With PBEsol + Landauer transport, we obtain for Cl at the Σ11 (113)[1-10] symmetric tilt grain boundary in bcc W (interstitial, 3.0 solute atoms per nm²) (remark: the same calculation in r2SCAN missed its lab check on pure metals' clean boundaries; the solute changed the boundary's structure; the functionals differ widely on the added resistance; may not be converged) a solute-induced increase in specific grain boundary resistance of 0.41 fΩ m², a specific resistance (resistance × area) of 1.65 fΩ m², a 1 − T̄ (T̄ = mean electron transmission probability) of 60.8 % and a Landauer conductance divided by cross-sectional area of 0.3681 ×10¹⁵ S/m².
Calculations on C at the Σ9 (114)[1-10] symmetric tilt grain boundary in fcc Ir (interstitial solute, 0.8×10¹⁴ atoms/cm²) with PBEsol + Landauer transport (remark: the same calculation in r2SCAN missed its lab check on pure metals' clean boundaries; a lower structure may exist; may not be converged) yield a solute-induced increase in specific grain boundary resistance of 0.033 fΩ m², a specific resistance (resistance × area) of 0.576 fΩ m², a 1 − T̄ (T̄ = mean electron transmission probability) of 54.3 % and a Landauer conductance divided by cross-sectional area of 0.9424 ×10¹⁵ S/m².